Computed values

DFT-LDA run on hexagonal ZrO (P-62m), +5.4% shear strain between [0001] and [1-100] finished: calculated band gap Eg = 0.0 eV
HSE06+D3(BJ) run on ordered WS1.5Se0.5 (P3m1, trigonal) finished: calculated band gap Eg = 1.5 eV
WC run on ordered LiCd0.5Zn0.5P (R3m, rhombohedral) finished: calculated band gap Eg = 0.8 eV
TASK run on GeSi3 (P-4m2) finished: calculated band gap Eg = 0.9 eV
hybrid DFT (HSE06) run on NaAuGeSe2 (P2/c) finished: calculated band gap Eg = 1.4 eV
HISS run on V5Mo (P-3m1, trigonal), +1.2% biaxial strain in the (0001) plane (remark: doubtful: it relaxed to a cell whose proportions differ from the given one's by over 8%) finished: calculated band gap Eg = 0.0 eV
hybrid DFT (HSE06) run on Zn2PbO4 (Fd-3m, cubic) finished: calculated band gap Eg = 1.1 eV
hybrid DFT (HSE06) run on IrRh7 (Fm-3m, cubic) finished: calculated band gap Eg = 0.0 eV